DFT-PBEsol predicts that the hydrogen interstitial (H(i)) in zinc-blende SiC (in the lowest form on its migration path) (remark: not checked against measurements) has a V_rel (q = +1, EF = VBM) of 1.9 Å3 and a relaxation volume in charge state +1 with the Fermi level at the conduction band minimum of 1.3 Å3.
DFT-r2SCAN predicts that interstitial Co in monoclinic HfO2 [P21/c] (in its lowest form at each charge) (remark: not checked against measurements) has a V_rel (q = +1, EF = VBM) of 6.3 Å3 and a relaxation volume in charge state +1 with the Fermi level at the conduction band minimum of 7.2 Å3.